At the r2SCAN+rVV10 level, an unsupported (110) slab of rutile TiO₂ (space group P42/mnm) containing 6 cation layers (2×1 lateral cell (38 Å²), no adsorbates, 2 substitutional Ga at Ti sites and 1 V_O, dopants in the subsurface cation layer) (remark: not checked against measurements) shows an average effective coordination number of Ga of 4.9, a mean Ga bond distance of 1.907 Å, a mean net atomic charge of Ga from Bader analysis of 1.96 e, a shortest interatomic distance d(Ga–Ga) of 3.22 Å, a d_min(Ga–V_O) of 2.16 Å and a mean change in the vectors of bonds distant from the dopant sites of 0.01 Å.
At the r2SCAN+rVV10 level, an unsupported ultrathin film of alpha-phase Al₂O₃ (corundum, R-3c) consisting of 7 cation layers parallel to (0001) (Miller-indexed on a 4.8 × 4.8 × 13.0 Å cell, 2×2 surface supercell, no adsorbates, 1 Ga replacing Al per 78 Å² cell in the outermost cation layer) (remark: not checked against measurements) shows an average effective coordination number of Ga of 3.0, a mean Ga bond distance of 1.760 Å, a mean net atomic charge of Ga from Bader analysis of 1.86 e and a mean change in the vectors of bonds distant from the dopant sites of 0.00 Å.